Computed values

transition-state theory on ωB97M-V//r2SCAN+rVV10 predicts that the reaction O-AlMe(OiPr)* + H2O → O-Al(OH)(OiPr)* + CH4 (co-reactant's ligand exchange; following O-H* + AlMe2(OiPr) → O-AlMe(OiPr)* + CH4; the grafted Al is bonded to one O and one OH of the surface) on a-Ta2O5 with 4.7 OH/nm² (1.27 nm² cell) (remark: r2SCAN+rVV10 missed its lab check on barriers; one patch of a glass that a learned potential made) has a log₁₀ of the rate of crossing the barrier from the gas, per free site, in s⁻¹, at p = 1 Torr and T = 100 °C of -3.5, a log₁₀ of the rate of crossing the barrier from the gas, per free site, in s⁻¹, at p = 1 Torr and T = 200 °C of -2.4, a log₁₀ of the rate of crossing the barrier from the gas, per free site, in s⁻¹, at p = 1 Torr and T = 300 °C of -1.6, a log₁₀ of the rate of crossing the barrier from the gas, per free site, in s⁻¹, at p = 1 Torr and T = 400 °C of -1.1, a log₁₀ of the first-order rate constant for reaction from the adsorbed state, in s⁻¹, at 100 °C of -0.4 and a log₁₀ of the first-order rate constant for reaction from the adsorbed state, in s⁻¹, at 200 °C of 2.4.

LAK + Landauer transport predicts that Mo at the grain boundary of a Σ5 (001) twist bicrystal of fcc Rh (substituting for Rh, 1.38 solute atoms per nm²) (remark: the same calculation in r2SCAN missed its lab check on pure metals' clean boundaries; may not be converged) has a RA_doped − RA_clean of 0.037 fΩ m², a RA of 0.412 fΩ m², an average reflection probability R of 49.7 % and a Landauer conductance per unit area of 1.207 ×10¹⁵ S/m².

harmonic transition-state theory on rev-vdW-DF2 predicts that the surface reaction MoBr4_ad → MoBr3_ad + Br_ad on Si-terminated Mo3Si(110) in the presence of 14.8 coadsorbed H per nm² (1.35 nm² cell) (remark: this method missed its lab check on clean surfaces' barriers; the layer rearranges into a higher form than its reference, and a lower one may exist; may be too fast, as any rise to the separated fragments isn't counted) has a log10 of the reactive sticking probability at 300 °C, assuming no blocking by the layer of 0.0.

HSE06 gives antisite Ga on the P sublattice in zinc-blende GaP (charge 0, spin 1, about C3v symmetry, nucleus: P with 4 Ga at 2.36 Å, 7.72 Å from the atom with the most spin, mean of 6 alike) (remark: the ground state is unsure; the isotropic part lacks core polarization) an isotropic component of the phosphorus-31 hyperfine tensor of 8.57 MHz and an axial hyperfine parameter b of phosphorus-31 (with A∥ = a + 2b) of 3.47 MHz.

r2SCAN gives a single oxygen vacancy with an added NH unit near the amorphous Al2O3/amorphous SiO2 heterointerface (1.2 Å into the amorphous Al2O3 from interface 1) (remark: one site in one model; a metastable level in HSE06; the glass itself may hold the carrier; the passivant doesn't stay bonded at the defect; the same calculation in HSE06 missed its lab check) an E(+2/+1) − EV, with EV of amorphous Al2O3 of 0.32 eV and an E(+1/0) − EV, with EV of amorphous Al2O3 of 0.42 eV.

rev-vdW-DF2//r2SCAN+rVV10 predicts that the reaction NH2(g) + H* → NH3(g) (abstraction by a radical) at a surface C atom on H-covered diamond(110) (1.07 nm² cell) (remark: r2SCAN+rVV10 missed its lab check on barriers) has a transition-state energy relative to the adsorbed state of 0.01 eV, a transition state energy with respect to the isolated reactants of -0.25 eV, an Eb,rev referenced to the adsorbed products of 0.67 eV and an overall energy barrier including desorption (largest rise from any state to a later one) of 0.23 eV.

rev-vdW-DF2 gives the band of the antisymmetric Hf-O stretch of O bonded to three Hf (the 2nd highest in wavenumber of 3 such; one mode per cell) at the reacting site after the step O-H* + O-HfCl3* → (O)2HfCl2* + HCl (earlier: HfCl4 binds at O-H and loses Cl as HCl; one surface proton had also moved) on hydroxylated monoclinic HfO2(001), with 7.6 bridging OH per nm² (1.1 nm² cell) (remark: the product may have lower forms) an average bond length for the stretching mode of 2.051 Å.

r2SCAN+rVV10 on r2SCAN geometries predicts that the recoil ejection of AlF from the surface of initially clean Al(111) with 7.3 F atoms added per nm² (kick along the outward normal to the group AlF as a whole with ligands that it shared with its neighbours, which has 7 Al-Al and 1 F-Al bonds to the surface and whose Al lies 4.69 Å below the highest atom, 0.83 nm² cell at 0 K) (remark: the same calculation in r2SCAN missed its lab check on differences between elements' cohesive energies) has an energy cost of removing a neutral AlF group with both fragment and surface held rigid of 4.38 eV.

r2SCAN+rVV10 predicts that a free-standing (0001) film of 10 cation layers cut from wurtzite (P63mc) GaN (2×2 cell, with 1 × (N³⁻ added on the positive face and N³⁻ taken off on the negative face) per 35 Å² cell) (remark: not checked against measurements) has an average bond length of 3-fold coordinated N at the negative polar surface of 1.86 Å and an average Bader charge of N bonded to 3 cations at the negative polar face of -1.49 e.

LAK on r2SCAN geometries predicts that an O atom (neighbours Ga at 1.85 Å (which has 4 O), Zn at 2.01 Å (4 O), Zn at 2.07 Å (5 O); 3.06 Å from the defect) at an O vacancy holding one H (charge 0; as H on metal; the missing O was bonded to 1 In, 1 Ga and 1 Zn; nearest metals Zn at 2.3 Å, Ga at 2.4 Å, In at 2.6 Å, Ga at 2.9 Å and Zn at 3.1 Å) in amorphous In-Ga-Zn oxide (In:Ga:Zn = 1:4:1) (remark: a learned potential made the glass; this form is never the stable one in HSE06) has a spin-up minus spin-down s-electron count in the atomic PAW sphere of 0.011 electrons and a p contribution to the atom's net spin in its projector augmented-wave (PAW) sphere of 0.102 electrons.

PBEsol on HSE06 geometries predicts that Mg on the Zn site adjacent to Li on the Zn site in InGaZnO4 [No. 10] (Ga and Zn ordered in rows, charge +1, spin 1, about Cs symmetry, nucleus: Ga with 5 O at 1.87 to 2.12 Å, 1.92 Å from the atom with the most spin, mean of 2 alike) has a nuclear quadrupole coupling constant (NQCC) of gallium-69 of 6.08 MHz and a spin density integrated over the atom's Voronoi cell of -0.007 electrons.

RPBE on r2SCAN+rVV10 geometries predicts that a tetragonal PbZr0.5Ti0.5O3(001) thin film (space group P4mm) with iridium (001) top and bottom electrodes shorted together (16 cation planes thick, ending in (Zr,Ti)O2 below and PbO above, ordered alloy, fcc Ir strained to fit the film, abrupt single-domain model, at the bottom electrode) (remark: the same calculation in r2SCAN+rVV10 missed its lab check; a band edge is near the Fermi level in r2SCAN+rVV10, so carriers may spill into the film; includes any change in the interface's bonding) has a change in electron Schottky barrier height on polarization reversal (P away from minus toward the electrode) of 0.91 eV.

transition-state theory on HSE06-D3(BJ)//r2SCAN+rVV10 gives the etch step CH3F(g) → CH3 (on 1 O) + F (on 2 Zr) (CH3F breaking its C-F bond) on bare m-ZrO2(001) (1.07 nm² cell) (remark: not checked against measurements; the surface is metastable, as it has a lower form) a base-10 logarithm of the reaction rate in s⁻¹ per unoccupied site, starting from the gaseous reactant at 1 Torr and 250 °C of -5.0, a base-10 logarithm of the reaction rate in s⁻¹ per unoccupied site, starting from the gaseous reactant at 1 Torr and 600 °C of -2.0, a base-10 logarithm of the first-order rate constant in s⁻¹ for reaction of the adsorbed reactant at 25 °C of -11.4, a base-10 logarithm of the first-order rate constant in s⁻¹ for reaction of the adsorbed reactant at 250 °C of -1.2 and a base-10 logarithm of the first-order rate constant in s⁻¹ for reaction of the adsorbed reactant at 600 °C of 4.3.

r2SCAN predicts that the Al-B pair (Al on Ru's site and interstitial B) in Ru [P63/mmc] (96-site supercell, 4.51 Å apart, sharing 1 host neighbour, B beside 6 Ru) has a minimum B-Ru distance of 1.99 Å.

HSE06-D3(BJ)//r2SCAN+rVV10 gives the reaction Ge-H* + SiH3(NiPr2) → Ge-NiPr2* + SiH4 (ligand's swap with surface hydrogen) on H-saturated Ge(100)-(2×1) dimer surface, one H per dimer atom (1.28 nm² cell) (remark: not checked against measurements) a reactant adsorption energy (negative if bound) of -0.61 eV, a reaction energy ΔE, separated reactants → separated products of 0.43 eV, an overall reaction energy at the best site found, separated reactants to separated products of 0.02 eV, a reaction energy to the adsorbed product state, referenced to the separated reactants, before desorption of 0.06 eV and an E_des of the gaseous product of 0.37 eV.

HSE06//r2SCAN+rVV10 predicts that the removal of one surface atom as NH3(g) on β-phase Si3N4(0001) with 6.0 NH2 and 6.0 NH per nm² and 1.3 HF per nm² adsorbed on it (1.50 nm² cell) (remark: not checked against measurements; an upper bound) has a ΔE_removal at the most favorable site found, with any ligands drawn from the surface of 0.18 eV.

r2SCAN ΔSCF on r2SCAN+rVV10 geometries gives a Cl atom (bonded to 3 Mo of the surface) of reacted ClF3 (split into Cl (on Mo) and 3 × F (on Mo)) on Mo(110) slab with a p(2×1) array of O adatoms in threefold-coordinated hollows (½ monolayer) (coverage 0.89 per nm²) (remark: not checked against measurements; other products may be lower) a work-function-corrected Cl 2p3/2 binding energy shift vs. Cl with 3 bonded F neighbours in ClF3 vapour (Φ of the adsorbate-free surface added) of -9.00 eV, an initial-state Cl 2p3/2 binding energy shift (vs. Cl bound to 3 F in gaseous ClF3, work function of the adsorbate-free surface added) of -5.17 eV and a final-state (FS) term of the Cl 2p3/2 CLS (ref. Cl bound to 3 F in ClF3 gas, adsorbate-free surface WF added) of -3.83 eV.

r2SCAN gives Zn on the Si site in 3C-SiC (net spin 2 μB at charge 0 and 1 μB at charge -1) a generalised configuration coordinate offset ΔQ between the 0 and -1 charge states of 1.37 amu^½ Å and a maximum displacement of any atom between the q = 0 and q = -1 geometries of 0.13 Å.

DD-r2SCAN gives Hg on Ti's site in rutile TiO2 [P42/mnm] (net spin 1 μB at charge +1 and 0 μB at charge 0) (remark: one charge is never the lowest (negative U); depends on the cell's size) a transition level ε(+/0) measured from the VBM of 0.93 eV and a donor ionization energy (+/0) of 2.55 eV.

r2SCAN gives a S interstitial in RhAl [No. 221] (most stable site, S next to 2 Al and 4 Rh, S taken from H2S with release of H2) (remark: not checked against measurements; the small cell strains the interstitial, raising its energy) a dissolution energy neglecting zero-point vibrations of 5.95 eV and an E_sol (with ZPE) of 5.89 eV.

r2SCAN gives Pd on the Al site in YAl3N4 [No. 8] (an ordered alloy, on the 2a site with 4 N neighbours at a mean 1.95 Å) (remark: the spin is unsure) a no. of unpaired e⁻ (charge +3) of 0.0, a no. of unpaired e⁻ (charge +2) of 1, a no. of unpaired e⁻ (charge 0) of 1, a no. of unpaired e⁻ (charge -2) of 1, a no. of unpaired e⁻ (charge -3) of 0.0 and a Pd local moment for q = +2 (PAW sphere) of 0.20 Bohr magnetons.

PBEsol on HSE06 geometries predicts that Zn on the Ga site adjacent to Ti on the Ga site in beta-Ga2O3 (charge +1, spin 1/2, on the Ga site with 4 O at a mean 1.84 Å and the Ga site with 6 O at a mean 2.00 Å, about C1 symmetry, nucleus: Zn with 4 O at 1.90 to 1.99 Å, part of the defect, 1.99 Å from the atom with the most spin) has a ⁶⁷Zn electric quadrupole coupling e²qQ/h of 18.8 MHz and a spin density integrated over the atom's Voronoi cell of 0.012 electrons.

r2SCAN+rVV10 predicts that a (001)-oriented SrNbO3/P4mm-KNbO3/SrNbO3 heterostructure with SrO-terminated electrodes under short-circuit boundary conditions (17 cation planes thick, ending in NbO2, cubic perovskite SrNbO3 strained to fit the film, started as one domain) (remark: not checked against measurements) has a lower principal misfit strain in the electrode fitted to the film (+ tensile, − compressive) of -1.4 % and an upper principal value of the electrode's lattice-mismatch strain when fitted to the film (positive if stretched) of -1.4 %.

optB86b-vdW on r2SCAN geometries predicts that W on Si's site in Ni2Si [Pnma] (rich limits set by the pure elements or spontaneous vacancies, ignoring other compounds) (remark: not checked against measurements) has a dissolution energy of W from bulk W (Ni-rich) of 1.16 eV and a dissolution energy of W from bulk W (Si-rich) of 2.77 eV.